DFT results

Formula; Case; Functional; sum of the sphere-projected local magnetic moments on the GeF2 at 391.3 fs [μ_B]; sum of the sphere-projected local magnetic moments on the GeF2 at 470.8 fs [μ_B]; sum of the sphere-projected local magnetic moments on the GeF2 at 557.8 fs [μ_B]
germanium (100) (clean p(2×2) asymmetric-dimer starting surface, HF uptake 6.3 nm⁻²); recoil ejection of GeF2 from the surface, kick along the outward normal to the group GeF2 as a whole, which has 2 Ge-Ge bonds to the surface and whose Ge lies 3.38 Å below the highest atom, 1.28 nm² cell at 0 K, one trajectory after a recoil of 3.928 eV; r2SCAN molecular dynamics; 0.00; 0.00; 0.00